Simulation summary

Ag₉O₂F₁₄ [P1, no. 1] | r²SCAN+rVV10 | formation energy from the elements -1.14 eV per atom
EuMo(PO₄)₂ [P1̄, no. 2] | r²SCAN+U | formation energy from the elements -2.70 eV per atom
ErNiIn [P6̄2m, no. 189] | r2SCAN | formation energy from the elements -0.57 eV per atom
WCr₄Ru [F4̄3m, no. 216] | r2SCAN | formation energy from the elements 0.28 eV per atom
Sc₆Co₂Ge [Immm, no. 71] | r2SCAN | formation energy from the elements -0.36 eV per atom
K₆VP₄ [P6₃mc, no. 186] | r²SCAN+rVV10 | formation energy from the elements -0.53 eV per atom
Cs₂NaMoBr₆ [Fm3̄m, no. 225] | r²SCAN+U+rVV10 | formation energy from the elements -1.59 eV per atom
C₁₉H₁₆ClNO₂ [P1̄, no. 2] | r²SCAN+rVV10 | formation energy from the elements -0.13 eV per atom